Computed values

r2SCAN meta-GGA run on Y on a Hf site at the (011) twin boundary of monoclinic HfO2, substituting at Hf site lying 3.3 Å from the boundary plane, total charge -1, one solute atom per 1.13 nm² (remark: not checked against measurements; no finite-size charge correction; the two grains differ in potential) finished: segregation energy from substitutional solution in the HfO2 bulk (negative when the solute is bound) = -0.49 eV